| Compound | Symmetry | Case | Theory | Remark | Result |
|---|---|---|---|---|---|
| hydroxylated α-Al2O3 substrate, (0001) face, bridging OH site density 15.3 nm⁻² | - | reaction O-Hf(NEtMe)3* + H2O → O-Hf(NEtMe)2(OH)* + HNEtMe (co-reactant's ligand exchange; following O-H* + Hf(NEtMe)4 → O-Hf(NEtMe)3* + HNEtMe; the grafted Hf is bonded to one O and two OH of the surface), lateral cell area of 1.37 nm² | transition-state theory on r2SCAN+rVV10 | this method missed its lab check on barriers | log10 of the rate constant in s⁻¹ from the adsorbed state at 300 °C 6.3; log10 of the rate constant in s⁻¹ from the adsorbed state at 400 °C 7.3 |
| gas-phase ligand exchange Ni(CH2CHCH2)Cp + AlCl3 → NiCpCl + Al(CH2CHCH2)Cl2 | - | - | PBE0-D3(BJ)//ωB97X-D3(BJ) | not checked against measurements | ΔH of reaction at 298 K 54.9 kJ mol⁻¹ |
| TiAl (titanium aluminide) | No. 123 | N interstitial (N_i), N at its preferred site, with 2 Al and 4 Ti in its coordination shell | r²SCAN | run without spin, though r2SCAN would give the crystal moments; rough, from a coarse k-mesh | relaxation volume 3.3 Å3 |
| MoOCl4(ads) → MoOCl3(ads) + Cl(ads) on the Mo(110) surface | - | - | rev-vdW-DF2 | this method puts whole depositions too far uphill | reaction energy at infinite separation of the adsorbed species -1.06 eV |
| alpha-beryllium oxide | - | substitutional N on the O site (NO), uncharged, spin moment 1 μB per defect, 1e20 defects per cm³ | HSE06 (partly with r2SCAN force constants) + T-matrix and Boltzmann transport | the same calculation in r2SCAN missed its lab check; leaves out scattering by the defect's spin or reorientation | lattice thermal conductivity perpendicular to the c axis at 300 K 226 W/mK; phonon thermal conductivity parallel to the c-axis at T = 300 K 213 W/mK |
| LiAl (lithium aluminide) | No. 227 | random distribution of Li on the Al sublattice, 12% of Al sites, equivalent to 6.2 per 100 total lattice sites | PBEsol | - | typical dNN(Al–Al) 2.72 Å; typical shortest Al–Li distance for each Al atom 2.73 Å; typical dNN(Li–Li) 2.70 Å |
| Pt(001)/P4mm-BaTiO3(001)/Pt(001) junction in short circuit | - | 17 cation planes thick, ending in BaO, at -3% biaxial strain, fcc Pt strained to fit the film, single domain | r2SCAN+rVV10 | this method missed its lab check; an interface reacted; includes any change in the interface's bonding | switching-induced shift of the electron injection barrier (P away from minus toward the electrode) -0.30 eV; electron barrier for polarization away from the electrode minus that for polarization toward it, with the difference scaled to a thick film -0.29 eV; effective screening length λ_eff -0.024 Å |
| diamond cubic silicon | No. 227 | N–C defect pair (N_i–C_i), charge 0, Cs symmetry, atom: the defect's N, with 3 Si as neighbours | r²SCAN | - | ωE (stiffest axis, all other atoms clamped) 953 cm⁻¹; Einstein-oscillator wavenumber ν̃_E for one atom vibrating along its second-stiffest axis in an otherwise rigid lattice 641 cm⁻¹; Einstein wavenumber along the softest principal axis (all other atoms fixed) 285 cm⁻¹ |